First-principles data

## trigonal Pd2Ge [P31m], point defect In_Pd (11-fold site), 1 in 18
HSE06 results
average DOS within approximately ±0.4 eV of the Fermi level: 0.168 states/eV per atom

## 2H-WS2 [P63/mmc], Si substituting for W, 1 in 8
MACE-MPA-0+D3(BJ) (machine-learned potential) results
substitution energy: 2.87 eV

## rhombohedral AlGa3N4 [R3m], point defect C_N (site 4 of 4), 1 in 16
PBEsol results
substitution energy: 4.45 eV

## Sn6Te5 [C2/m]
r2SCAN results
average DOS within approximately ±0.4 eV of the Fermi level: 0.391 states/eV per atom

## orthorhombic Ag2CoNb4 [Cmmm]
r2SCAN results
crystallographic density Dx: 9.265 g cm⁻³
avg. NN distance rNN: 2.582 Å
length of lattice vector a: 5.185 Å
unit cell dimension b: 8.848 Å
unit-cell parameter c: 5.050 Å
mean Co–neighbor distance (12 nearest neighbors): 2.788 Å

## D024 Pt3Ti [P63/mmc], point defect Sr_Ti (site 2 of 2), 1 in 12
optB88-vdW results
remark: doubtful: it includes the strain energy of another functional's geometry
substitution energy: 1.39 eV

## cubic Al16Ni7Ti6 [Fm-3m], neutral point defect V_Ti, 29-atom cell
r2SCAN results
average DOS within approximately ±0.4 eV of the Fermi level: 0.458 states/eV per atom

## Y4SnTe4 [C2/m]
PET-OMat-S (machine-learned potential) results
ΔHf: -1.30 eV atom⁻¹

## orthorhombic GaAu5Sc6 [Cmmm]
MACE-MPA-0 (machine-learned potential) results
ΔHf: -0.78 eV atom⁻¹

## orthorhombic CuPtFe [Imm2]
TASK results
average DOS within approximately ±0.2 eV of the Fermi level: 0.444 states/eV per atom
mean Fermi speed: 5.672 10⁵ m/s
spin polarisation in the vicinity of the Fermi level: -45.30 %
maximum atom-resolved spin moment: 3.344 Bohr magnetons

## tetragonal SnInMg2Sr [I4mm], (100) surface plane, 11.7 Å film
HISS results
remark: doubtful: it includes the strain energy of another functional's geometry
surface energy γ: 0.82 J/m^2

## Hf3TiBi2P2 [P3m1], (11-20) surface, 9.4 Å film
r²SCAN+SOC results
work function: 4.13 eV

## Au2InAl3 [P-4m2]
r²SCAN+D3(BJ) results
average DOS within approximately ±0.4 eV of the Fermi level: 0.275 states/eV per atom

## monoclinic GeN3Br [P21/m]
DSH results
calculated energy gap: 4.34 eV

## monoclinic InBa2Se4 [P21/m]
PET-OMAD-S (machine-learned potential) results
bulk elastic modulus: 31 GPa

## cubic SnRu [Pm-3m], (110) surface plane, 13.6 Å film
HSE06 results
calculated energy gap: 0.00 eV

## monoclinic Al2Ga3BAs6 [Cm]
r2SCAN results
effective mass of electrons: 0.11 m₀

## monoclinic Al2SeSTe [Cc]
HSE06 results
remark: doubtful
effective mass of electrons: 0.43 m₀

## GeBiTe3 [P21/m], sheet, 1 layer
LDA results
remark: doubtful
average DOS within approximately ±0.2 eV of the Fermi level: 0.564 states/eV per atom

## cubic Tl3Ho [Pm-3m], (111) surface plane, 5.4 Å film
r2SCAN results
net magnetization: 0.89 μB/atom

## cubic RuMn7Ta4Hf4 [P-43m]
r2SCAN results
average DOS within approximately ±0.4 eV of the Fermi level: 0.621 states/eV per atom
spin polarisation in the vicinity of the Fermi level: -43.44 %
maximum atom-resolved spin moment: 0.466 Bohr magnetons
enthalpy of mixing ΔH_mix from the Fm-3m end members HfTaMn2 and HfTaRu2: -19.47 meV/atom

## wurtzite GaAs [P63mc]
r²SCAN0 results
calculated energy gap: 2.20 eV
observed: GaAs (phase not stated): band gap = 1.4 eV (n+ layer, rounded value)

## tetragonal RhTa [P4/mmm], (101) surface plane, 9.1 Å film
LDA results
remark: doubtful: the cells may differ in a second way, such as a distortion that only some of them made, so their differences needn't come from the stated change
average DOS within approximately ±0.2 eV of the Fermi level: 0.921 states/eV per atom

## rhombohedral Zn3Cu4 [R-3], point defect Ga_Zn, 1 in 12
PET-OMat-S (machine-learned potential) results
substitution energy: -0.09 eV

## In3Ga2As2Sb3 [R3m], (11-20) surface, 4.4 Å film
LDA results
EA: 3.91 eV

## monoclinic zirconium germanate [P21/c]
r²SCAN+rVV10 results
effective mass of electrons: 0.79 m₀

## rhombohedral NiCo3BaO8 [R-3m], point defect Cu_Ni, 1 in 4
r2SCAN results
remark: doubtful
calculated E_LUMO − E_HOMO: 0.047 eV

## tetragonal IrNaRb2Cl6 [I4/m], neutral point defect Cl_i, 30-atom cell
LDA results
remark: doubtful: the moment doesn't fit the electron count, so bands are partly filled on this k-mesh
total magnetic moment per cell: 0.888 Bohr magnetons
maximum atom-resolved spin moment: 0.228 Bohr magnetons

## tetragonal Co8Ir2AlTi [P-4m2]
PBEsol results
calculated energy gap: 0.00 eV

## trigonal Ga3In5Se6S2 [P3m1], point defect Br_Se (site 2 of 6), 4.17% Br
PBEsol+D3 results
calculated E_LUMO − E_HOMO: 0.000 eV

## Pd8MnV2, (100)-cut slab, about 13 Å thick (on the ordered crystal's own axes), with Ni for the outermost Pd
r2SCAN results
remark: doubtful
work function: 3.92 eV

## monoclinic GaAl3O4 [C2]
PBEsol results
mean Ga–neighbor distance (4 nearest neighbors): 2.069 Å
mean Al–neighbor distance (4 nearest neighbors): 1.914 Å